- PPtRu, (110)-oriented film, around 8 Å in thickness: r2SCAN work function 4.8 eV
- tetragonal CaFeNP(100) slab (No. 129), film 5.4 angstroms in thickness: HSE06 (remark: doubtful) work function 3.2 eV
- tetragonal Au2Cu2Sn(100) slab (No. 127), film 6.9 angstroms in thickness: r2SCAN (remark: doubtful) work function 4.3 eV
- tetragonal ordered In0.5Al0.5S(100) slab (No. 140), film 11.7 angstroms in thickness: LDA work function 5.2 eV
- orthorhombic B4WY(010) slab (No. 55), film 17.4 angstroms in thickness: r²SCAN+D3(BJ) work function 4.3 eV
- cubic MoNb2Ti(110) slab (No. 225), film 6.8 angstroms in thickness: HSE06 work function 4.7 eV
- orthorhombic GeHf(001) slab (No. 63), film 9.6 angstroms in thickness: PBEsol work function 3.7 eV
- tetragonal AuFePd2(110) slab (No. 123), film 5.9 angstroms in thickness: r2SCAN work function 4.8 eV
- tetragonal Cu4Pt3(100) slab (No. 139), film 5.5 angstroms in thickness: BEEF-vdW work function 5.6 eV
- Ta4Nb4Mo (I4/mmm), (110) surface, 13.8 Å film: rev-vdW-DF2 work function 5.0 eV
- hexagonal GaLaRh(11-20) slab (No. 194), film 4.4 angstroms in thickness: PBEsol work function 3.1 eV
- HfIr2Sc, (100)-oriented film, ~9 Å thick ({110} of the parent cubic lattice): PBEsol work function 4.3 eV
- tetragonal AgAuHf(100) slab (No. 129), film 5.1 angstroms in thickness: TM work function 4.0 eV
- orthorhombic Ga2Ta3Zr(110) slab (No. 42), film 4.5 angstroms in thickness: r2SCAN work function 4.0 eV
- Ga3RhY2, (10-10)-oriented film, around 14 Å in thickness, indices relative to the ordered structure's axes, outermost Ga exchanged for Al: PBEsol work function 3.2 eV
- Hf5C4N (Immm), (010) surface, 9.2 Å film: PBEsol work function 3.6 eV
- Sc2RhPd (P4/mmm), (110) surface, 4.5 Å film: r²SCAN+SOC work function 3.6 eV
- tetragonal Cu2GaLaSn(100) slab (No. 129), film 10.9 angstroms in thickness: rMS-RPBEl (remark: doubtful: the cells may differ in a second way, such as a distortion that only some of them made, so their differences needn't come from the stated change) work function 3.8 eV
- tetragonal Cu2InSc2(100) slab (No. 127), film 14.3 angstroms in thickness: LDA work function 3.6 eV
- TiNb (I4/mmm), (110) surface, 4.9 Å film: r²SCAN+SOC work function 3.4 eV
- tetragonal CoCuPt(100) slab (No. 107), film 5.3 angstroms in thickness: LDA work function 5.3 eV
- rhombohedral AlPdSr2(11-20) slab (No. 160), film 4.4 angstroms in thickness: r2SCAN work function 2.8 eV
- monoclinic ordered GaAs0.5Sb0.5(100) slab (No. 4), film 11.4 angstroms in thickness: HSE06 work function 4.5 eV
- tetragonal ordered PdGe0.5Si0.5(110) slab (No. 99), film 4.8 angstroms in thickness: r2SCAN work function 4.7 eV
- tetragonal Mg2Y(001) slab (No. 141), film 6.9 angstroms in thickness: r²SCAN+D3(BJ)-ATM+SOC work function 2.9 eV
- IrSb2 (P21/c), (001) surface, 6.1 Å film: rMS-RPBEl (remark: doubtful) work function 4.1 eV
- Ca3MgIn (Cmcm), (001) surface, 10.9 Å film: LDA work function 3.2 eV
- TiFe2Rh (F-43m), (110) surface, 4.2 Å film: PBEsol+SOC (remark: doubtful) work function 4.5 eV
- monoclinic Ag2CuIn4(110) slab (No. 12), film 4.1 angstroms in thickness: r2SCAN work function 4.1 eV
- orthorhombic InPdSr(001) slab (No. 62), film 12.7 angstroms in thickness: vdW-DF3-opt2 work function 2.9 eV
- hexagonal GeSb2Zr6(10-10) slab (No. 189), film 6.5 angstroms in thickness: BEEF-vdW work function 3.9 eV
- SbSe (C2/m), sheet, 3 layers: TM work function 4.7 eV